{"compound": "cubic Ba2CdWO6", "space_group": "Fm-3m", "system": "on the lattice of Ba2ZnWO6", "method": "r2SCAN", "computed Eg [eV]": 3.3}
{"compound": "Mg6TiO8", "space_group": "Fm-3m", "method": "PBEsol", "optical transition energy (median) [eV]": 9.040}
{"compound": "ferroelectric LiTaO3", "space_group": "R3c", "method": "PBEsol", "crystal density [g/cm3]": 7.442, "average nearest-neighbor distance [Å]": 1.945, "lattice constant a [Å]": 5.144, "lattice parameter c [Å]": 13.78, "minimum distance from Ta to any other atom [Å]": 1.922, "measured": "density 7.454 g/cm³ (trigonal, 298 K, X-ray density), a = 5.143 Å (298 K)"}
{"compound": "CrGaF6", "space_group": "R-3", "method": "r2SCAN", "highest spin magnetic moment among all atomic sites [Bohr magnetons]": 2.739}